Interstitial Cr in GaAlSb2 (space group P-4m2) (an ordered alloy, with the pure elements as reservoirs) was studied in rev-vdW-DF2 with HSE06 band edges (remark: a lower state may be missing; not checked against measurements), where its formation energy with Fermi level in mid gap equals 2.05 eV and its most stable charge with Fermi level in mid gap equals 1 e. Interstitial Ti in Mg3CdTe4 (space group P-43m) (an ordered alloy, with the pure elements as reservoirs) was studied in hybrid DFT (HSE06) (remark: a lower state may be missing; a hybrid suits this metal reservoir poorly; not checked against measurements), where its formation energy with Fermi level in mid gap equals 0.85 eV, its most stable charge with Fermi level in mid gap equals 2 e, its formation energy with Fermi level at valence band top (charge +3) equals -1.95 eV, its formation energy with Fermi level at valence band top (charge +2) equals -1.90 eV and its formation energy with Fermi level at valence band top (charge +1) equals -0.48 eV. The Ta_i defect in wurtzite BeO (space group P63mc) (using elemental reference phases for the atomic chemical potentials) was studied in hybrid DFT (HSE06) (remark: a lower state may be missing; the guest may have taken a host atom's site; a hybrid suits this metal reservoir poorly; not checked against measurements), where its formation energy with Fermi level in mid gap equals 12.48 eV, its most stable charge with Fermi level in mid gap equals 2 e, its formation energy with Fermi level at valence band top (charge +4) equals -3.61 eV, its formation energy with Fermi level at valence band top (charge +3) equals -0.84 eV and its formation energy with Fermi level at valence band top (charge +1) equals 8.50 eV. The Na_Zn defect in ZnMgSe2 (space group P-4m2) (atomically ordered alloy, each species in equilibrium with its pure elemental phase) was studied in rev-vdW-DF2 with HSE06 band edges (remark: not checked against measurements), where its formation energy with Fermi level in mid gap equals 0.40 eV and its most stable charge with Fermi level in mid gap equals -1 e.